First-principles data

Task: estimate the SCAN result for the C$_\text{N}$ defect in WC-type VN (25% C) (remark: doubtful).
Answer: density of states N(E) averaged over approximately E$_F$ ± 0.4 eV 0.455 states/eV per atom

Q: What does RPBE give for MgCu2 (space group Fd-3m)?
A: The density of states N(E) averaged over approximately E$_F$ ± 0.4 eV is 0.376 states/eV per atom.

Q: What does r2SCAN give for TiNbH$_4$ (space group R$\bar{3}$m, no. 166)?
A: The density of states N(E) averaged over approximately E$_F$ ± 0.4 eV is 0.372 states/eV per atom.

Q: What does PBEsol give for Sb$_2$Te$_3$ (space group Immm, no. 71)?
A: The density of states N(E) averaged over approximately E$_F$ ± 0.4 eV is 0.585 states/eV per atom.

Q: What does PBE+D3(BJ) give for the Al$_\text{Cu}$ defect in SnCuO$_2$ (space group P4mm, no. 99) (1 in 8)?
A: The density of states N(E) averaged over approximately E$_F$ ± 0.4 eV is 0.285 states/eV per atom.

Task: estimate the r2SCAN result for In substituting for Cu (5-fold site) in YBCO (YBa2Cu3O7) (16.7% In).
Answer: density of states N(E) averaged over approximately E$_F$ ± 0.4 eV 0.178 states/eV per atom

Task: estimate the r2SCAN result for the Si$_\text{i}^{0}$ defect in FeB-type HfSi (32-atom cell).
Answer: density of states N(E) averaged over approximately E$_F$ ± 0.4 eV 0.315 states/eV per atom

Task: estimate the PBE result for the P$_\text{C}$ defect in TiC (space group P6$_3$/mmc, no. 194) (1 in 16).
Answer: density of states N(E) averaged over approximately E$_F$ ± 0.4 eV 0.192 states/eV per atom

Q: What does PBEsol give for the C$_\text{N}$ defect in B1 ZrN (25% C)?
A: The density of states N(E) averaged over approximately E$_F$ ± 0.4 eV is 0.285 states/eV per atom.

Task: estimate the PBE result for the As$_\text{S}^{0}$ defect in Ag$_3$AsS$_4$ (space group P$\bar{4}$3m, no. 215) (32-atom cell) (remark: doubtful).
Answer: density of states N(E) averaged over approximately E$_F$ ± 0.4 eV 0.291 states/eV per atom

Q: What does r2SCAN give for CoPdTe$_4$ (space group P2/m, no. 10)?
A: The density of states N(E) averaged over approximately E$_F$ ± 0.4 eV is 0.360 states/eV per atom.

Q: What does PBEsol give for the K$_\text{Sr}$ defect in beta-SrSi$_2$ (1 in 10)?
A: The density of states N(E) averaged over approximately E$_F$ ± 0.4 eV is 0.317 states/eV per atom.

Q: What does PBEsol give for ordered PdSi$_{0.75}$Ge$_{0.25}$ (space group Pm, no. 6)?
A: The density of states N(E) averaged over approximately E$_F$ ± 0.4 eV is 0.267 states/eV per atom and the enthalpy of mixing ΔH$_{mix}$ from the Pnma end members PdSi and PdGe is 4.739 meV/atom.

Q: What does PBEsol give for a nanosheet of Ta$_2$Mo$_2$Se$_5$S$_3$?
A: The density of states N(E) averaged over approximately E$_F$ ± 0.4 eV is 0.473 states/eV per atom and the ΔE$_{mix}$ vs. isostructural 2D Mo$_4$Se$_5$S$_3$ and 2D Ta$_4$Se$_5$S$_3$ is 11.45 meV/atom.

Q: What does rSCAN give for the Pd$_\text{Pt}^{0}$ defect in L12 Pd$_3$Pt (space group Pm$\bar{3}$m, no. 221) (32-atom cell)?
A: The density of states N(E) averaged over approximately E$_F$ ± 0.4 eV is 1.487 states/eV per atom.

Q: What does vdW-DF-cx give for Ti$_2$HfCN$_2$ (space group P3m1, no. 156)?
A: The density of states N(E) averaged over approximately E$_F$ ± 0.4 eV is 0.353 states/eV per atom.

Task: estimate the PBE result for Mn$_3$VIn$_2$B$_4$ (space group Cm, no. 8).
Answer: density of states N(E) averaged over approximately E$_F$ ± 0.4 eV 0.673 states/eV per atom, near-E$_F$ spin polarization -5.95 % and largest single-site spin moment (m$_{max}$) 1.551 μ_B

Q: What does PBE give for the V$_\text{Ir}^{0}$ defect in B2 IrAl (space group Pm$\bar{3}$m, no. 221) (32-atom cell) (remark: doubtful)?
A: The density of states N(E) averaged over approximately E$_F$ ± 0.4 eV is 0.204 states/eV per atom.

Q: What does revPBE give for La2InGa11 (space group Cm) (remark: doubtful)?
A: The density of states N(E) averaged over approximately E$_F$ ± 0.4 eV is 0.181 states/eV per atom.

Q: What does r2SCAN give for a neutral C vacancy in CSi7 (space group Amm2) (32-atom cell)?
A: The density of states N(E) averaged over approximately E$_F$ ± 0.4 eV is 0.185 states/eV per atom.

Q: What does PBEsol give for the As$_\text{Sn}$ defect in GeSi$_2$C$_2$Sn (space group I$\bar{4}$m2, no. 119) (1 in 5)?
A: The density of states N(E) averaged over approximately E$_F$ ± 0.4 eV is 0.132 states/eV per atom.

Q: What does PBE give for Hf$_3$Zr$_2$TiN$_6$ (space group C2/m, no. 12)?
A: The density of states N(E) averaged over approximately E$_F$ ± 0.4 eV is 0.334 states/eV per atom.

Task: estimate the PBEsol result for the Mn$_\text{Rh}$ defect in RhAl$_3$ (space group Pm$\bar{3}$m, no. 221) (1 in 8).
Answer: density of states N(E) averaged over approximately E$_F$ ± 0.4 eV 0.354 states/eV per atom, near-E$_F$ spin polarization -13.81 %, total spin moment per cell 1.633 μ_B and largest single-site spin moment (m$_{max}$) 1.640 μ_B

Task: estimate the PBEsol result for TiNbGe4 (space group F222).
Answer: density of states N(E) averaged over approximately E$_F$ ± 0.4 eV 0.345 states/eV per atom